Calculated properties

rev-vdW-DF2 predicts that SiCl3F(ads) → SiCl3(ads) + F(ads) on Si-terminated NbSi2(10-12) (remark: the saddle is mainly another motion than the bond's breaking) has a F-Si distance in the transition state (breaking bond) of 1.73 Å, a magnitude of the transition state's imaginary frequency (rigid slab) of 37 cm-1, a net Bader charge on the adsorbate in the transition state of -0.44 e and a zero-point correction to the forward barrier of -0.03 eV. rev-vdW-DF2 predicts that the reaction SiF* + H* → HF* + Si* on Si-terminated PtSi(011) (axes b < a < c) has a F-Si distance in the transition state (breaking bond) of 2.10 Å, a F-H distance in the transition state (forming bond) of 1.09 Å, a magnitude of the transition state's imaginary frequency (rigid slab) of 318 cm-1, a net Bader charge on the adsorbate in the transition state of 0.38 e and a zero-point correction to the forward barrier of -0.09 eV. rev-vdW-DF2 predicts that SiFI2(ads) → SiI2(ads) + F(ads) on Si-terminated CoSi2(111) has a F-Si distance in the transition state (breaking bond) of 2.29 Å, a magnitude of the transition state's imaginary frequency (rigid slab) of 124 cm-1, a net Bader charge on the adsorbate in the transition state of -0.54 e and a zero-point correction to the forward barrier of -0.02 eV. rev-vdW-DF2 gives F loss from SiCl3F* to give SiCl3* and F* on Si-terminated C49-TiSi2(021) (a axis shortest, b axis longest) (remark: DFT didn't follow the whole path) a F-Si distance in the transition state (breaking bond) of 1.66 Å, a magnitude of the transition state's imaginary frequency (rigid slab) of 84 cm-1, a net Bader charge on the adsorbate in the transition state of -0.32 e and a zero-point correction to the forward barrier of -0.03 eV. rev-vdW-DF2 gives the splitting of surface-bound SiF into adsorbed fluorine and silicon atoms on Mo(321) a F-Si distance in the transition state (breaking bond) of 2.03 Å, a magnitude of the transition state's imaginary frequency (rigid slab) of 176 cm-1, a net Bader charge on the adsorbate in the transition state of -0.74 e and a zero-point correction to the forward barrier of -0.03 eV.